Within r2SCAN+rVV10//rev-vdW-DF2, AlHI₂ on Al-terminated γ-TiAl(110) (remark: the same calculation in rev-vdW-DF2 missed its lab check; the slab's lower magnetic state isn't used) is found to have an adsorption energy (negative if bound) of -2.49 eV and a formation energy (against Al(s), HI(g) and H2(g)) of -3.94 eV.
Within RPBE-D3//r2SCAN+rVV10, SiH2(NMe2)2 adsorbed on α-cristobalite SiO2(101) with 4.9 single silanols per nm² (intact molecule, surface coverage 0.61 nm^-2) (remark: the same calculation in r2SCAN+rVV10 missed its lab check) is found to have an adsorption energy (negative if bound) of -0.86 eV.
CH3NH2 adsorbed on Ru(10-15) was studied in RPBE//rev-vdW-DF2 (remark: the same calculation in rev-vdW-DF2 missed its lab check), where its adsorption energy (negative if bound) equals -0.87 eV and its formation energy (against CH4(g), NH3(g) and H2(g)) equals 0.29 eV.
hexafluoroacetylacetone (enol) adsorbed on chlorinated monoclinic HfO2(-111), with 2.3 terminal Cl and 6.9 bridging Cl per nm² (intact molecule, surface coverage 0.76 nm^-2) was studied in ωB97M-V//r2SCAN+rVV10 (remark: not checked against measurements), where its adsorption energy (negative if bound) equals -0.62 eV.
Within HSE06-D3//r2SCAN+rVV10, F₂ on F-terminated wurtzite ZnO(101̄0), 11.9 F per nm² (intact molecule, surface coverage 0.75 nm^-2) (remark: not checked against measurements; the surface is metastable, as it has a lower form; at best metastable, as a reacted form is lower in r2SCAN+rVV10) is found to have an adsorption energy (negative if bound) of -0.06 eV.
Within ωB97M-V//r2SCAN+rVV10, NH3 adsorbed on fluorinated rutile TiO2(110), with 5.2 terminal F and 5.2 bridging F per nm² (coverage 0.87 per nm², intact) (remark: not checked against measurements; depends on the slab's thickness; the surface is metastable, as it has a lower form) is found to have an adsorption energy (negative if bound) of -0.82 eV.
Within r2SCAN+rVV10//rev-vdW-DF2, Co(CO)₃(NO) on the Co/Si-terminated (100) surface of CoSi (remark: the same calculation in rev-vdW-DF2 missed its lab check; a pose with a barely broken bond is lower; some starts fell apart, so it may be short-lived; the slab's lower magnetic state isn't used) is found to have an adsorption energy (negative if bound) of -2.33 eV and a formation energy (against Co(s), CH4(g), H2O(g), NH3(g) and H2(g)) of 7.72 eV.
Within RPBE//rev-vdW-DF2, SiH₂I₂ adsorbed on the Si-precovered (2.6 nm⁻²), Ni/Si-terminated (111) surface of NiSi (periodic surface cell of 1.16 square nanometres) (remark: the same calculation in rev-vdW-DF2 missed its lab check on clean surfaces) is found to have an adsorption energy (negative if bound) of 0.28 eV.
CH3C(CH2)NH2 adsorbed on Co(0001) was studied in optB88-vdW//rev-vdW-DF2 (remark: the same calculation in rev-vdW-DF2 missed its lab check), where its adsorption energy (negative if bound) equals -1.43 eV and its formation energy (against CH4(g), NH3(g) and H2(g)) equals 1.79 eV.
Ir(acac)3 on α-Al₂O₃(0001) bearing 15.3 nm⁻² bridging OH (intact molecule, surface coverage 0.73 nm^-2) was studied in r2SCAN+rVV10 (remark: not checked against measurements), where its adsorption energy (negative if bound) equals -0.89 eV.
cyclo[CH2CH2CH2CH2CH2] adsorbed on Rh(111) was studied in r2SCAN+rVV10//rev-vdW-DF2 (remark: the same calculation in rev-vdW-DF2 missed its lab check; the slab's lower magnetic state isn't used), where its adsorption energy (negative if bound) equals -0.81 eV and its formation energy (against CH4(g) and H2(g)) equals 3.11 eV.
InMe3 adsorbed on Si(110), with one H on each top Si atom (coverage 0.80 per nm², intact) was studied in HSE06-D3//r2SCAN+rVV10 (remark: not checked against measurements), where its adsorption energy (negative if bound) equals -0.57 eV.